Compound  Space group  Case  measured  Theory  Result
NiIrSb2  P-3m1  -  -  optB86b-vdW  mass density 11.05 g/cc; energy relative to the most stable decomposition products 39 meV/atom; density of states at the Fermi level 0.44 per eV per atom
trigonal TiFeOs₂Al₂  P-3m1, No. 164  -  -  r²SCAN  mass density 10.94 g/cc; energy relative to the most stable decomposition products 83 meV/atom; energy of cohesion 5.97 eV per atom; density of states at the Fermi level 0.37 per eV per atom
trigonal SiAsH  P3m1, No. 156  -  -  r²SCAN  mass density 2.80 g/cc; energy relative to the most stable decomposition products 36 meV/atom; energy of cohesion 3.34 eV per atom
trigonal CuGe₁₀MoTe₈Se₄  P3m1, No. 156  -  -  r2SCAN+rVV10  mass density 6.08 g/cc; energy relative to the most stable decomposition products 132 meV/atom; energy of cohesion 3.45 eV per atom
tetragonal FeCo₃Pt₂  P4/mmm, No. 123  -  -  r²SCAN  mass density 13.60 g/cc; energy relative to the most stable decomposition products 72 meV/atom; energy of cohesion 5.17 eV per atom; density of states at the Fermi level 0.58 per eV per atom
hexagonal Nb₃S₄  P6₃/m, No. 176  -  -  r²SCAN  mass density 4.95 g/cc; energy relative to the most stable decomposition products -21 meV/atom; energy of cohesion 5.75 eV per atom; density of states at the Fermi level 0.48 per eV per atom
monoclinic ordered K₀.₂₅Na₀.₂₅Li₀.₅Ge₃P₃  Pm, No. 6  -  -  r2SCAN+rVV10  mass density 3.60 g/cc; energy relative to the most stable decomposition products 36 meV/atom; energy of cohesion 3.64 eV per atom
CdBeTe2  P-4m2  -  -  r2SCAN+rVV10  mass density 5.57 g/cc; energy of cohesion 2.99 eV per atom
triclinic In₁₅IrV₁₅SbO₆₄  P1, No. 1  -  -  r²SCAN  mass density 5.96 g/cc; energy relative to the most stable decomposition products 55 meV/atom; energy of cohesion 5.26 eV per atom
tetragonal Sr₂MgO₂F₂  I4/mmm, No. 139  -  -  r²SCAN  mass density 4.31 g/cc; energy of cohesion 5.18 eV per atom
monoclinic Ca₅Sn₂As₆  C2/m, No. 12  -  -  r²SCAN  mass density 4.01 g/cc; energy relative to the most stable decomposition products 79 meV/atom; energy of cohesion 3.58 eV per atom
triclinic GdSb₁₇As₆TeS₃₅  P1, No. 1  -  -  r2SCAN+rVV10  mass density 4.40 g/cc; energy relative to the most stable decomposition products 23 meV/atom; energy of cohesion 3.35 eV per atom
trigonal SrBe₂P₂  P-3m1, No. 164  -  -  r2SCAN+rVV10  mass density 3.22 g/cc; energy relative to the most stable decomposition products 41 meV/atom; energy of cohesion 4.17 eV per atom
hexagonal TaNb₂N₃  P6₃/mmc, No. 194  -  -  r²SCAN  mass density 10.51 g/cc; energy relative to the most stable decomposition products 14 meV/atom; energy of cohesion 7.20 eV per atom; density of states at the Fermi level 0.12 per eV per atom
triclinic Ni₈CrGe₇Te₈O₄₈  P1, No. 1  -  -  r2SCAN+U  mass density 6.17 g/cc; energy relative to the most stable decomposition products 36 meV/atom
rhombohedral Ca₂Pd₃O₈  R-3m, No. 166  -  -  r²SCAN  mass density 5.24 g/cc; energy relative to the most stable decomposition products -10 meV/atom; energy of cohesion 4.44 eV per atom
orthorhombic Mn₂B  Cmcm, No. 63  -  Mn2B (phase not stated): density = 7.2 g/cm³  r²SCAN  mass density 6.63 g/cc; energy relative to the most stable decomposition products 37 meV/atom; energy of cohesion 4.49 eV per atom; density of states at the Fermi level 0.49 per eV per atom
cubic Ti₂MnFe  Fm-3m, No. 225  without spin polarization  -  r²SCAN  mass density 6.70 g/cc; energy of cohesion 4.45 eV per atom; density of states at the Fermi level 1.08 per eV per atom
Na3Li4SrAg2Mg2Te8  C2  -  -  r²SCAN  mass density 4.35 g/cc; energy relative to the most stable decomposition products 28 meV/atom; energy of cohesion 2.97 eV per atom; density of states at the Fermi level 0.39 per eV per atom
trigonal Al₃₅P₃₆H₃  P3m1, No. 156  -  -  r²SCAN  mass density 2.30 g/cc; energy relative to the most stable decomposition products 18 meV/atom; energy of cohesion 4.13 eV per atom
Ag2ZnSiO4  Pc  -  -  r²SCAN  mass density 5.96 g/cc; energy relative to the most stable decomposition products 15 meV/atom; energy of cohesion 4.49 eV per atom
tetragonal BaCoGaGe₂  I4mm, No. 107  -  -  r²SCAN  mass density 6.59 g/cc; energy relative to the most stable decomposition products 160 meV/atom; energy of cohesion 3.77 eV per atom; density of states at the Fermi level 0.57 per eV per atom
NaNiPtSi3  P-3m1  -  -  r2SCAN+rVV10  mass density 5.71 g/cc; energy relative to the most stable decomposition products 131 meV/atom; energy of cohesion 4.79 eV per atom; density of states at the Fermi level 0.19 per eV per atom
hexagonal ScWO₃(OH)₃  P6₃, No. 173  -  -  r2SCAN+rVV10  mass density 4.25 g/cc; energy of cohesion 5.49 eV per atom